Simulation summary

[HSE] Sc4CN (C2/m), neutral B interstitial, 36-atom cell: DOS within ~0.4 eV of EF = 0.330 states/eV per atom
[r²SCAN] Rh5Ru7 (P3m1), point defect Fe(Rh) (site 4 of 5), 6.67% Fe: DOS within ~0.4 eV of EF = 0.984 states/eV per atom, near-EF spin polarization = 1.50 %, total magnetic moment per cell = 1.916 Bohr magnetons, largest local spin magnetic moment μ_spin = 3.179 Bohr magnetons
[HSE] (110)-oriented Pt3Co2 surface (I4/mmm), 5.7 Å film: calculated E_gap = 0.00 eV
[r²SCAN] GaIn3N4 (R-3m), neutral point defect V(N) (next to 3 Ga and 3 In), 32-atom cell: average outward relaxation of the first-neighbor shell around the defect = 0.027 angstrom, maximum host-atom displacement = 0.110 angstrom
[r²SCAN] (110)-oriented Bi2Ba2S5 surface (C2/m), 9.7 Å film: ionization energy = 3.96 eV
[GGA-PBEsol] IrCoAl2 (P4/mmm): cell volume per atom = 12.4 Å³ per atom
[optB88-vdW] TiRh3 (Pm-3m), (111) surface, 8.8 Å film (remark: doubtful: it includes the strain energy of another functional's geometry): surface energy per unit area = 2.40 J m⁻²
[r²SCAN] SrCaZnAs2 (Cmc21): directionally averaged hole effective mass (harmonic mean) = 0.304 m₀
[r²SCAN] K2RbI3 (Immm), point defect Ba(K), 1 in 10 (remark: doubtful): ΔE_sub = 0.98 eV
[r²SCAN+SOC] (110)-oriented Pd4RuSc5 surface (P4/mmm), 9.1 Å film: WF = 3.77 eV
[optPBE-vdW] Sn3Pb5S4Se4 (Pmm2): calculated maximum gap around the Fermi energy = 0.237 eV, calculated ε(lowest unoccupied) − ε(highest occupied) = 0.237 eV
[HSE12] InCuAgSc (F-43m): calculated E_gap = 0.00 eV
[SCAN+rVV10] In3Pd4Mg2 (P-3m1), point defect Au(Pd) (14-fold site), 1 in 16 (remark: doubtful: it includes the strain energy of another functional's geometry): ΔE_sub = 0.22 eV
[r²SCAN] ZnY5Mg4 (P4/mmm): DOS within ~0.4 eV of EF = 0.939 states/eV per atom
[r²SCAN] GaCd2LiS4 (I-42m), point defect Au(Cd), 1 in 8: cell parameter a = 5.691 angstrom, cell parameter along the c axis = 11.12 angstrom, relative change in volume per atom = -0.978 %
[MN15] SnHf2Se5Te (Cm), neutral point defect Sn(Hf) (next to 5 Se and 1 Te), 27-atom cell (remark: doubtful): calculated maximum gap around the Fermi energy = 1.878 eV, calculated ε(lowest unoccupied) − ε(highest occupied) = 1.878 eV